Simulation summary

MACE-MPA-0 (machine-learned potential) gives AlGa2N2P (P3m1) a lowest ω_opt(Γ) (< 0 if imaginary) of 88.00 1/cm.
PET-OMat-S (machine-learned potential) gives ReRuIr4 (P2/m) a lowest ω_opt(Γ) (< 0 if imaginary) of 85.05 1/cm.
WC gives Na3InCl6 (R-3) a lowest ω_opt(Γ) (< 0 if imaginary) of 72.41 1/cm.
PET-MAD-S 1.6 (machine-learned potential) predicts that Pb2SnSiSb4 (I-4) has a lowest ω_opt(Γ) (< 0 if imaginary) of -50.91 1/cm.
MACE-MPA-0 (machine-learned potential) gives Cs2RbIrO6 (Fm-3m) a lowest ω_opt(Γ) (< 0 if imaginary) of -44.91 1/cm.
MACE-MPA-0 (machine-learned potential) predicts that Ba2Sc2O5 (C2/m) has a lowest ω_opt(Γ) (< 0 if imaginary) of 78.62 1/cm.
PET-MAD-S 1.6 (machine-learned potential) gives Rh4CuZnGa2 (P4/mmm) a lowest ω_opt(Γ) (< 0 if imaginary) of 89.57 1/cm.
PBEsol gives Sr3ZnBi2O9 (P-3m1) a lowest ω_opt(Γ) (< 0 if imaginary) of -174.3 1/cm.
r²SCAN gives BaYPt4 (F-43m) a lowest ω_opt(Γ) (< 0 if imaginary) of 64.19 1/cm.
PBEsol gives K2CaCl4 (I4/mmm) a lowest ω_opt(Γ) (< 0 if imaginary) of -43.20 1/cm.
PBEsol predicts that LaPd3Ge (Imma) has a lowest ω_opt(Γ) (< 0 if imaginary) of 46.48 1/cm.
PET-OMat-S (machine-learned potential) predicts that CaHgAl4Ge2 (R-3m) has a lowest ω_opt(Γ) (< 0 if imaginary) of 33.07 1/cm.
rVV10 predicts that C5FeS5 (C2/c) (at 6 GPa) has a lowest ω_opt(Γ) (< 0 if imaginary) of 26.73 1/cm.
HSE06 predicts that SrNiCuZn (R3m) has a lowest ω_opt(Γ) (< 0 if imaginary) of 65.80 1/cm.
MACE-MPA-0 (machine-learned potential) predicts that InNi4Ga3 (R-3m) has a lowest ω_opt(Γ) (< 0 if imaginary) of 70.89 1/cm.
PET-MAD-S 1.6 (machine-learned potential) gives Pb2SrCaSe4 (P2/m) a lowest ω_opt(Γ) (< 0 if imaginary) of 41.67 1/cm.